{"compound": "vanadium mononitride", "space_group": "P-6m2", "system": "vacancy-assisted lithium migration, on the V sublattice, in a pair with one V vacancy", "method": "DFT (r2SCAN)", "remark": "a structure wasn't relaxed in its final electronic state", "QB(Li, TS) from Bader charge analysis [e]": 0.85, "local magnetic moment on Li in the transition state [Bohr magnetons]": 0.03, "relaxation volume ΔV_rel at the transition state [Å3]": -0.8, "shortest Li–N separation in the transition-state geometry [Å]": 1.96, "shortest Li–V separation in the transition-state geometry [Å]": 2.31}
{"compound": "AlTi2C", "space_group": "P6_3/mmc", "system": "substitutional lithium impurity at the aluminum site", "method": "DFT (r2SCAN)", "remark": "a structure wasn't relaxed in its final electronic state", "Li Bader charge [e]": 0.83, "Li site moment, m(Li) [Bohr magnetons]": 0.13, "Ω_rel [Å3]": 2.7, "minimum Li-Ti distance [Å]": 2.91, "minimum Li-Al distance [Å]": 3.02}
{"compound": "osmium", "space_group": "P6_3/mmc", "system": "vacancy-assisted lithium migration, substitutional on the Os site, paired with V_Os", "method": "DFT (r2SCAN)", "Bader charge of Li in the lowest-energy configuration [e]": 0.84, "Li magnetic moment in the lowest-energy configuration [Bohr magnetons]": 0, "ΔV_rel (ground state) [Å3]": -5.3, "d_min(Li-Os) in the lowest-energy configuration [Å]": 2.66}
{"compound": "Li atom inserted into amorphous Ni50Zr50", "system": "largest-void insertion with ionic relaxation, mean of the per-site values", "method": "DFT (r2SCAN)", "remark": "a learned potential made the glass", "Li Bader charge at the local minimum [e]": 0.82, "Bader volume of Li at rest [Å3]": 3.1, "atomic magnetic moment of Li at a local energy minimum [Bohr magnetons]": 0, "relaxed NN distance around Li [Å]": 2.39}
{"compound": "Li atom inserted into amorphous HfAl2O5", "system": "q = +1, mean over supercells", "method": "DFT (r2SCAN)", "remark": "a learned potential made the glass", "Bader charge on the lithium (Li) atom at the migration transition state [e]": 0.89, "net spin moment at the transition state of migration [Bohr magnetons]": 0.0, "nearest-neighbor distance of Li at the transition state of migration [Å]": 1.80, "distortion energy of the amorphous matrix at the saddle point for migration [eV]": 1.48}
{"compound": "AlSc", "space_group": "Pm-3m", "system": "substitutional lithium impurity at the aluminum site", "method": "DFT (r2SCAN)", "Li Bader charge [e]": 0.82, "Li site moment, m(Li) [Bohr magnetons]": 0, "Ω_rel [Å3]": 2.1, "minimum Li-Sc distance [Å]": 2.90, "minimum Li-Al distance [Å]": 3.33}